First-principles data

compound; space group; system; functional; remark; result
bare TiN(100); -; C atom (bonded to 3 F, and to Ti of the surface) of intact adsorbed CF3, coverage 0.86 per nm²; RPBE ΔSCF on r2SCAN+rVV10 geometries; its lab check passed, but had no case like this; core-level C 1s binding energy (from the Fermi level, calibrated to one measured line) 289.36 eV
antiparallel bilayer of H-WTe2 on HfS2 in AbC AcA stacking; -; stacking order: bottom → top, anions: uppercase, in-plane lattices: strained to match; DFT (LDA); "not checked against measurements; rough, as the gap is nearly or fully closed; a negative gap means that bands overlap"; calculated band gap -0.03 eV
α-cristobalite SiO2(101) with 4.9 single silanols per nm²; -; "reaction O-Ta(NtBu)(NEtMe)2* + H2O → O-Ta(NtBu)(NEtMe)(OH)* + HNEtMe (co-reactant's ligand exchange; following O-H* + Ta(NtBu)(NEtMe)3 → O-Ta(NtBu)(NEtMe)2* + HNEtMe; the grafted Ta is bonded to one O of the surface), 1.63 nm² cell"; rev-vdW-DF2//r2SCAN+rVV10; "not checked against measurements; the reference surface relaxed to a lower form"; "adsorption energy before reaction (negative if bound) -0.70 eV; reaction energy (from the separated reactants to the separated products) 0.24 eV; reaction energy (from the separated reactants to the separated products, at the best site found) -0.47 eV; reaction energy (from the separated reactants to the adsorbed products, before desorption) -0.68 eV; desorption energy of the gaseous product 0.91 eV"
m-HfO₂; -; Ti_Hf–Nᵢ center, charge +2, spin 1/2, about C1 symmetry, nucleus: Ti with 7 O at 1.88 to 2.22 Å and 1 N at 2.59 Å, part of the defect, 2.59 Å from the atom with the most spin; hybrid DFT (HSE06); transition-metal guests' couplings missed their lab check; "isotropic ⁴⁷Ti hyperfine coupling a -2.54 MHz; axial ⁴⁷Ti hyperfine coupling b (A∥ = a + 2b) -0.37 MHz"
hexagonal N1 V1; P6̄m2, no. 187; gold diffusion via vacancies, on the V sublattice, in a pair with one V vacancy; RPBE on r2SCAN geometries; "the same calculation in r2SCAN missed its lab check; a structure wasn't relaxed in its final electronic state"; activation energy of diffusion at a fixed vacancy concentration 2.21 eV
a shorted capacitor of polar (Pca21) HfO2 (001) between Ti-ended TiN(111) electrodes; -; 8 cation planes thick, rock-salt TiN strained to fit the film, abrupt single-domain model, polarization counted from cubic fluorite, with 1/2 O removed for each outermost cation at its top interface, polarized toward the top interface; PBEsol on r2SCAN+rVV10 geometries; "not checked against measurements; electrons in the film probably pin an interface's barrier"; shift of the top interface's electron barrier from the stoichiometric interface's -0.75 eV
bare Si₀.₅Ge₀.₅(100) in the p(2×2) buckled-dimer reconstruction; -; "C atom (bonded to 3 H and C; one of 2 alike) of intact adsorbed Ru(EtCp)2, adsorbed at an areal density of 0.82/nm²"; HSE06 ΔSCF on r2SCAN+rVV10 geometries; "its lab check passed, but had no case like this; one random arrangement of the alloy; partly dissociated, with a bond stretched by over 18%"; core-level C 1s binding energy (from the vacuum level of the adsorbate-free surface, calibrated to one measured line) 289.95 eV
amorphous Ga2O3; -; "O atom (bonded to 3 Ga; 3.33 Å from the defect) at an O vacancy (charge +2; the missing O was bonded to 3 Ga; nearest metals Ga at 1.8 Å, Ga at 2.1 Å, Ga at 2.4 Å, Ga at 2.8 Å and Ga at 3.3 Å)"; LAK on r2SCAN geometries; "such values missed their lab check; a learned potential made the glass; the structure isn't a minimum in HSE06; includes a lasting rearrangement of the glass"; quadrupole coupling C_Q of ¹⁷O 4.50 MHz